{"formula": "Ni6SnSb", "sg": "Pmm2, No. 25", "xc": "r²SCAN", "shear modulus [GPa]": 63.9, "Young's modulus [GPa]": 172}
{"formula": "CsBiCl6", "sg": "Fm-3m, No. 225", "xc": "r2SCAN+rVV10", "formation energy [eV/atom]": -1.07}
{"formula": "vanadium monoxide (VO)", "sg": "P63/mmc, No. 194", "xc": "HSE", "calculated band gap [eV]": 3.29}
{"formula": "Eu2InC", "sg": "P4/mmm", "xc": "r²SCAN", "formation energy [eV/atom]": -0.38}
{"formula": "TaMoS", "sg": "P4/nmm, No. 129", "xc": "GGA-PBE", "density [g/cm³]": 9.59, "energy above competing phases [meV/atom]": 164, "cohesive energy [eV/atom]": 6.31, "states at Fermi level [per eV per atom]": 0.75}
{"formula": "KCu3O4", "sg": "P4/mmm, No. 123", "xc": "r²SCAN", "largest altermagnetic splitting [eV]": 0.33, "mean altermagnetic splitting [eV]": 0.065}
{"formula": "Tl3AsS4", "sg": "I-43m, No. 217", "measured": "Tl3AsS4 (Pnma): band gap = 1.8 eV", "xc": "HSE", "calculated least direct gap [eV]": 2.10}
{"formula": "ordered CsI0.2Br0.8", "sg": "C2/m, No. 12", "xc": "rev-vdW-DF2", "volume [Å³/atom]": 40.6}